Computed values

formula & space group & theory & remark & highest-frequency Γ mode without LO–TO splitting [cm^-1] \\
\hline
BrI$_{5}$SiTl$_{2}$ & I4mm & MACE-MPA-0 (machine-learned potential) & without LO-TO splitting & 284 \\